Simulation summary

With PBE, we obtain for a Cd_Ga⁰ center in MgCdGa4O8 [F-43m, no. 216] (cell size N_atoms = 28) (remark: doubtful: the moment doesn't fit the electron count, so bands are partly filled on this k-mesh) a net spin magnetic moment per cell of 0.619 μB and a highest spin magnetic moment among all atomic sites of 0.117 μB.
With r²SCAN, we obtain for the (010) surface of Sr2PdO3 [Immm] (4.0 Å film) a mean nearest-neighbour (NN) spacing of 2.140 Å, a height difference between the highest and lowest nuclei in the film of 2.526 Å and a closest atom–atom distance of 1.986 Å.
Calculations on a V_Hf⁰ center in HfZrTiN3 [P3m1, no. 156] (cell size N_atoms = 24) with PBEsol yield an average DOS within approximately ±0.4 eV of the Fermi level of 0.319 states/eV per atom.
Calculations on a V_Nb⁰ center (8-fold site) in pentaniobium trisilicide (Nb5Si3) [P6_3/mcm, no. 193] (cell size N_atoms = 32) with PBE yield an average outward relaxation of the first-neighbor shell around the defect of -0.088 Å and a largest host-atom relaxation distance of 0.107 Å.
With rev-vdW-DF2, we obtain for a V_Se⁰ center (next to 3 Mo) in TaMoSe2Te2 [P3m1, no. 156] (24-atom cell, μi = μi(pure element)) a defect formation energy of 3.47 eV.
With PBE+rVV10L, we obtain for ScTaGa2As2 [F222, no. 22] (remark: doubtful: it includes the strain energy of another functional's geometry) a heat of formation of -0.42 eV per atom.
Calculations on Pt substituting for Ni (site 1 of 2) in BaHfNi4Al6 [P6/mmm] (1 in 12) with PBE (remark: doubtful: it includes the strain energy of another functional's geometry) yield a substitution energy E_sub of -1.05 eV.
With LDA, we obtain for a P_O center in Zn2HfO4 [I4_1/amd, no. 141] (1 in every 16 substituted) (remark: doubtful) a calculated largest energy gap near the Fermi level of 1.017 eV.
Calculations on Ga2B4GeP5 [P3m1, no. 156] (two solute atoms far from each other) with MACE-MPA-0 (machine-learned potential) yield a pair interaction energy E_int (negative values indicate attraction) of 0.223 eV.
Calculations on a sheet of Ge2Sc2Se5 [P-3m1] (2 layers) with LDA yield a conduction band minimum below the vacuum level of 5.22 eV.
Calculations on rubidium arsenide (Rb3As) [P6_3/mmc, no. 194] with r²SCAN yield a unit cell dimension a of 6.083 Å and a c-axis length of 10.74 Å. Measurements on Rb3As (P63/mmc) find a = 6.057, c = 10.73 Å (Na3As type).
With PBE0@PBE, we obtain for a (10-10)-oriented wurtzite aluminum phosphide surface (16.8 Å thick) a calculated lowest direct bandgap of 3.362 eV. Experiment gives bulk AlP (cubic, F-43m) a smallest direct gap of 3.6 eV (4.2 K, at Γ point).
With PBEsol, we obtain for a (11-20)-oriented SiGe surface [R-3m, no. 166] (H-passivated thin film, t = 4.0 Å) an E_vac − E_VBM of 5.02 eV.
With r²SCAN, we obtain for AlBP2 [C2/m] a mean atomic volume of 15.7 Å3/atom.
With PET-OMat-S+D3(BJ) (machine-learned potential), we obtain for Bi2Sb4Se2Te7 [C2/m] a heat of formation of -0.20 eV per atom.
Calculations on Ga3Al5Sb2As6 [Cm] with r²SCAN yield a hole effective mass (harmonic mean over directions) of 0.184 m_0 and an excess enthalpy over a mechanical mixture of Cm Ga3Al5Sb8 and Cm Ga3Al5As8 of 19.67 meV per atom.